{"compound": "a free-standing (100) film of 6 cation layers cut from monoclinic (P21/c) Hf0.5Zr0.5O2", "system": "Hf and Zr in alternate planes, with 1 × (3 O replaced by 2 N) on each face per 27 Å² cell", "method": "r²SCAN+rVV10", "remark": "not checked against measurements", "mean d(M–N_4c) at the surface [Å]": 2.11, "mean QTAIM charge of surface N with 4 nearest-neighbour cations [e]": -1.66, "mean d(M–O_2c) at the surface [Å]": 2.02, "mean QTAIM charge of surface O with 2 nearest-neighbour cations [e]": -1.29, "mean d(M–O_4c) at the surface [Å]": 2.22, "mean QTAIM charge of surface O with 4 nearest-neighbour cations [e]": -1.39}
{"compound": "unsupported (111) nanosheet comprising 5 cationic layers of orthorhombic Pbcn-ZrO₂", "system": "reference cell for hkl: 5.0 × 5.6 × 5.2 Å, O → NH substitutions per face: 2 per 48 Å²", "method": "r²SCAN+rVV10", "remark": "not checked against measurements; the Pbcn crystal isn't quite a minimum; it may have no barrier to the lower form; only metastable", "mean d(M–N_4c) at the surface [Å]": 2.14, "mean QTAIM charge of surface N with 4 nearest-neighbour cations [e]": -1.70, "average M–NH₂ bond length for surface NH₂ coordinated to 1 cation [Å]": 2.05, "mean net Bader charge of NH₂ attached to 1 cation at the surface [e]": -0.58, "mean d(M–O_2c) at the surface [Å]": 2.02, "mean QTAIM charge of surface O with 2 nearest-neighbour cations [e]": -1.30}
{"compound": "freestanding (110)-oriented monoclinic HfO₂ (P21/c) thin film with a thickness of 8 cation layers", "system": "38 Å² surface cell, each side modified by 1 × (−3 O, +2 N)", "method": "r²SCAN+rVV10", "remark": "not checked against measurements", "mean bond length of N bound to 4 cations (inside the film) [Å]": 2.15, "mean Bader charge of N bound to 4 cations (inside the film) [e]": -1.75}
{"compound": "substrate-free film of 2 cation layers cut parallel to (0001) from a wurtzite-type AlN crystal (P63mc)", "system": "2×2 cell, with 3 × (OH⁻ added on the positive face and H⁺ added on the negative face) per 33 Å² cell, faces named by its polarization as cut", "method": "r²SCAN+rVV10", "remark": "not checked against measurements; the film left that phase as it relaxed, and what it became depends on the search; the phase may yet survive in DFT", "⟨M–N⟩ bond length of 4-coordinated N at the positive polar (P⁺) termination [Å]": 1.91, "average Bader charge of 4-fold coordinated N on the positive polar surface [e]": -2.37, "mean bond length ⟨d⟩ between NH and its 3 cation neighbours on the face with positive bound charge [Å]": 2.00, "mean q_Bader of NH bound to 3 cations (P+ surface) [e]": -1.57, "mean bond length ⟨d⟩ between NH₂ and its 2 cation neighbours on the face with positive bound charge [Å]": 2.02, "mean q_Bader of NH₂ bound to 2 cations (P+ surface) [e]": -0.82}